{"compound": "tetragonal LaSi₂Sb", "space_group": "P4/mmm, tetragonal", "method": "BLYP", "remark": "doubtful", "DOS within ~0.4 eV of EF [states/eV per atom]": 0.583}
{"compound": "tetragonal Li₂MgZnBi₂ intermetallic", "space_group": "P-4m2, tetragonal", "method": "LC-ωPBE", "volume per atom [A^3/atom]": 23.3}
{"compound": "trigonal strontium lanthanum gold phosphide (SrLaAu₂P₂)", "space_group": "P-3m1, trigonal", "system": "under uniaxial strain of -2.4% in the [11-20] direction", "method": "r2SCAN+rVV10+SOC", "volume per atom [A^3/atom]": 22.2}
{"compound": "monoclinic Ti₄Co₇Ni intermetallic", "space_group": "P2/m, monoclinic", "system": "external pressure of 20 GPa", "method": "PBEsol", "lowest Γ-point phonon frequency excluding acoustic modes (imaginary reported as negative) [cm⁻¹]": -64.18}
{"compound": "scheelite-type BaWO4", "space_group": "I41/a", "method": "DD-PBE0", "calculated direct band gap [eV]": 7.665}
{"compound": "monoclinic bismuth bromide (BiBr₃)", "space_group": "C2/m, monoclinic", "system": "biaxially strained by +1% in the (001) plane", "method": "r2SCAN+rVV10", "remark": "without LO-TO splitting", "highest Γ-point phonon frequency [cm⁻¹]": 165}
{"compound": "Ba2CuNiO4", "space_group": "C2/m", "system": "-1% biaxial strain in the (001) plane", "method": "SevenNet-l3i5+D3(BJ) (machine-learned potential)", "volume per atom [A^3/atom]": 15.6}
{"compound": "orthorhombic aluminum iron oxide (AlFeO₃)", "space_group": "Amm2, orthorhombic", "method": "HSE06", "remark": "not the ground state; doubtful", "K0 [GPa]": 170}